Calculated properties

- gaseous InCl3(NHMe2), name: trichloro(dimethylamine)indium: G0W0@ωB97X-D3(BJ)//ωB97X-D3(BJ) (remark: not checked against measurements) binding energy of occupied level 8 counted down from the HOMO, degenerate levels counted once 15.5 eV, binding energy of occupied level 9 counted down from the HOMO, degenerate levels counted once 16.8 eV, binding energy of occupied level 10 counted down from the HOMO, degenerate levels counted once 17.5 eV, binding energy of occupied level 11 counted down from the HOMO, degenerate levels counted once 18.6 eV, binding energy of occupied level 12 counted down from the HOMO, degenerate levels counted once 22.6 eV, binding energy of occupied level 13 counted down from the HOMO, degenerate levels counted once 23.6 eV
- gaseous InMe2Cl, name: chlorodimethylindium: G0W0@ωB97X-D3(BJ)//ωB97X-D3(BJ) (remark: not checked against measurements) binding energy of occupied level 8 counted down from the HOMO, degenerate levels counted once 23.4 eV, binding energy of occupied level 9 counted down from the HOMO, degenerate levels counted once 24.8 eV, binding energy of occupied level 10 counted down from the HOMO, degenerate levels counted once 24.9 eV
- gaseous Mg(iPr)Cl, name: chloro(isopropyl)magnesium: G0W0@ωB97X-D3(BJ)//ωB97X-D3(BJ) (remark: not checked against measurements) binding energy of occupied level 8 counted down from the HOMO, degenerate levels counted once 15.0 eV, binding energy of occupied level 9 counted down from the HOMO, degenerate levels counted once 15.4 eV, binding energy of occupied level 10 counted down from the HOMO, degenerate levels counted once 18.8 eV, binding energy of occupied level 11 counted down from the HOMO, degenerate levels counted once 22.3 eV, binding energy of occupied level 12 counted down from the HOMO, degenerate levels counted once 23.8 eV, binding energy of occupied level 13 counted down from the HOMO, degenerate levels counted once 24.4 eV
- gaseous AlBrI2, name: bromodiiodoaluminium: G0W0@ωB97X-D3(BJ)//ωB97X-D3(BJ) (remark: not checked against measurements) binding energy of occupied level 8 counted down from the HOMO, degenerate levels counted once 14.6 eV, binding energy of occupied level 9 counted down from the HOMO, degenerate levels counted once 21.5 eV, binding energy of occupied level 10 counted down from the HOMO, degenerate levels counted once 24.4 eV
- gaseous ZnEt2, name: diethylzinc (DEZ): G0W0@ωB97X-D3(BJ)//ωB97X-D3(BJ) (remark: not checked against measurements) binding energy of occupied level 8 counted down from the HOMO, degenerate levels counted once 14.3 eV, binding energy of occupied level 9 counted down from the HOMO, degenerate levels counted once 14.7 eV, binding energy of occupied level 10 counted down from the HOMO, degenerate levels counted once 14.9 eV, binding energy of occupied level 11 counted down from the HOMO, degenerate levels counted once 16.3 eV, binding energy of occupied level 12 counted down from the HOMO, degenerate levels counted once 16.5 eV, binding energy of occupied level 13 counted down from the HOMO, degenerate levels counted once 19.7 eV
- gaseous SnCl3(OCH2CF3), name: trichloro(2,2,2-trifluoroethoxo)tin: G0W0@ωB97X-D3(BJ)//ωB97X-D3(BJ) (remark: not checked against measurements) binding energy of occupied level 8 counted down from the HOMO, degenerate levels counted once 15.2 eV, binding energy of occupied level 9 counted down from the HOMO, degenerate levels counted once 15.7 eV, binding energy of occupied level 10 counted down from the HOMO, degenerate levels counted once 15.9 eV, binding energy of occupied level 11 counted down from the HOMO, degenerate levels counted once 16.4 eV, binding energy of occupied level 12 counted down from the HOMO, degenerate levels counted once 16.8 eV, binding energy of occupied level 13 counted down from the HOMO, degenerate levels counted once 17.2 eV
- gaseous SnF3(NH2), name: amidotrifluorotin: G0W0@ωB97X-D3(BJ)//ωB97X-D3(BJ) (remark: not checked against measurements) binding energy of occupied level 8 counted down from the HOMO, degenerate levels counted once 18.9 eV, binding energy of occupied level 9 counted down from the HOMO, degenerate levels counted once 28.0 eV, binding energy of occupied level 10 counted down from the HOMO, degenerate levels counted once 36.3 eV
- gaseous SnCl2(NCMe), name: (acetonitrile)dichlorotin: G0W0@ωB97X-D3(BJ)//ωB97X-D3(BJ) (remark: not checked against measurements) binding energy of occupied level 8 counted down from the HOMO, degenerate levels counted once 14.4 eV, binding energy of occupied level 9 counted down from the HOMO, degenerate levels counted once 15.9 eV, binding energy of occupied level 10 counted down from the HOMO, degenerate levels counted once 16.7 eV, binding energy of occupied level 11 counted down from the HOMO, degenerate levels counted once 18.0 eV, binding energy of occupied level 12 counted down from the HOMO, degenerate levels counted once 23.7 eV, binding energy of occupied level 13 counted down from the HOMO, degenerate levels counted once 24.2 eV
- gaseous SbH2(NiPr2), name: (diisopropylamido)dihydridoantimony: G0W0@ωB97X-D3(BJ)//ωB97X-D3(BJ) (remark: not checked against measurements) binding energy of occupied level 8 counted down from the HOMO, degenerate levels counted once 13.1 eV, binding energy of occupied level 9 counted down from the HOMO, degenerate levels counted once 13.6 eV, binding energy of occupied level 10 counted down from the HOMO, degenerate levels counted once 14.1 eV, binding energy of occupied level 11 counted down from the HOMO, degenerate levels counted once 14.4 eV, binding energy of occupied level 12 counted down from the HOMO, degenerate levels counted once 14.9 eV, binding energy of occupied level 13 counted down from the HOMO, degenerate levels counted once 15.4 eV
- gaseous SbH2(NCO), name: dihydrido(isocyanato)antimony: G0W0@ωB97X-D3(BJ)//ωB97X-D3(BJ) (remark: not checked against measurements) binding energy of occupied level 8 counted down from the HOMO, degenerate levels counted once 20.0 eV, binding energy of occupied level 9 counted down from the HOMO, degenerate levels counted once 28.6 eV, binding energy of occupied level 10 counted down from the HOMO, degenerate levels counted once 33.6 eV
- gaseous MgCl(NEt2), name: chloro(diethylamido)magnesium: G0W0@ωB97X-D3(BJ)//ωB97X-D3(BJ) (remark: not checked against measurements) binding energy of occupied level 8 counted down from the HOMO, degenerate levels counted once 14.1 eV, binding energy of occupied level 9 counted down from the HOMO, degenerate levels counted once 14.8 eV, binding energy of occupied level 10 counted down from the HOMO, degenerate levels counted once 15.5 eV, binding energy of occupied level 11 counted down from the HOMO, degenerate levels counted once 16.1 eV, binding energy of occupied level 12 counted down from the HOMO, degenerate levels counted once 16.2 eV, binding energy of occupied level 13 counted down from the HOMO, degenerate levels counted once 19.2 eV
- gaseous Ga(OH)3, name: trihydroxogallium: G0W0@ωB97X-D3(BJ)//ωB97X-D3(BJ) (remark: not checked against measurements) binding energy of occupied level 8 counted down from the HOMO, degenerate levels counted once 31.0 eV
- gaseous ZnEt(NH2), name: amido(ethyl)zinc: G0W0@ωB97X-D3(BJ)//ωB97X-D3(BJ) (remark: not checked against measurements) binding energy of occupied level 8 counted down from the HOMO, degenerate levels counted once 15.4 eV, binding energy of occupied level 9 counted down from the HOMO, degenerate levels counted once 16.7 eV, binding energy of occupied level 10 counted down from the HOMO, degenerate levels counted once 16.8 eV, binding energy of occupied level 11 counted down from the HOMO, degenerate levels counted once 20.0 eV, binding energy of occupied level 12 counted down from the HOMO, degenerate levels counted once 23.8 eV, binding energy of occupied level 13 counted down from the HOMO, degenerate levels counted once 25.5 eV
- gaseous ZnH(OiPr), name: hydrido(isopropoxo)zinc: G0W0@ωB97X-D3(BJ)//ωB97X-D3(BJ) (remark: not checked against measurements) binding energy of occupied level 8 counted down from the HOMO, degenerate levels counted once 15.1 eV, binding energy of occupied level 9 counted down from the HOMO, degenerate levels counted once 15.9 eV, binding energy of occupied level 10 counted down from the HOMO, degenerate levels counted once 17.4 eV, binding energy of occupied level 11 counted down from the HOMO, degenerate levels counted once 17.5 eV, binding energy of occupied level 12 counted down from the HOMO, degenerate levels counted once 19.4 eV, binding energy of occupied level 13 counted down from the HOMO, degenerate levels counted once 22.5 eV
- gaseous Te(NHMe)(NEtMe), name: (ethylmethylamido)(methylamido)tellurium: G0W0@ωB97X-D3(BJ)//ωB97X-D3(BJ) (remark: not checked against measurements) binding energy of occupied level 8 counted down from the HOMO, degenerate levels counted once 14.3 eV, binding energy of occupied level 9 counted down from the HOMO, degenerate levels counted once 14.8 eV, binding energy of occupied level 10 counted down from the HOMO, degenerate levels counted once 15.7 eV, binding energy of occupied level 11 counted down from the HOMO, degenerate levels counted once 16.3 eV, binding energy of occupied level 12 counted down from the HOMO, degenerate levels counted once 18.4 eV, binding energy of occupied level 13 counted down from the HOMO, degenerate levels counted once 20.2 eV
- gaseous SiHMe3, name: trimethylsilane: G0W0@ωB97X-D3(BJ)//ωB97X-D3(BJ) (remark: not checked against measurements) binding energy of occupied level 8 counted down from the HOMO, degenerate levels counted once 22.1 eV, binding energy of occupied level 9 counted down from the HOMO, degenerate levels counted once 23.1 eV